DFT results

Compound	Space group	Case	Theory	Result
NbAuGa	P-6m2	-	HSEsol	volume per atom 16.3 Å3/atom
MoTlBr6	Fm-3m	-	WC	calculated bandgap 0.00 eV
Au5In	P-62m	-	r2SCAN+D4	density of electronic states g(E) within roughly 0.2 eV on either side of the Fermi level 0.286 states/eV per atom
Ta5Sb	Cmmm	-	MS-B86bl	formation energy per atom -0.05 eV per atom
ordered Hf0.5Zr0.5Zn6In	I4/mmm	on the lattice of HfZrPd12In2	MACE-MPA-0 (machine-learned potential)	C44 5.34 GPa; polycrystalline Poisson's ratio ν (Hill average) 0.408
C2H10BN	P21/c	at 1.5 GPa	r2SCAN+rVV10	calculated bandgap 6.95 eV
Ni7CuN2	P4/mmm	-	MVS	density of electronic states g(E) within roughly 0.2 eV on either side of the Fermi level 1.241 states/eV per atom; electron spin polarization in an energy window around E_F -73.48 %; maximum local spin moment 0.769 μ_B
Fe2I5Br	Cm	on the lattice of Ir2I5Br	r2SCAN+rVV10	maximum local spin moment 3.844 μ_B
CsRb2MnO4	I-42m	-	HSE06	volume per atom 21.9 Å3/atom
AsSb5	Cm	-	LDA	density of electronic states g(E) within roughly 0.2 eV on either side of the Fermi level 0.096 states/eV per atom
La3Mg4Y	P4/mmm	-	SevenNet-l3i5 (machine-learned potential)	volume per atom 30.3 Å3/atom
Ti3Fe4Ga	P4/mmm	+4.5% biaxial strain in the (001) plane	SCAN	volume per atom 13.2 Å3/atom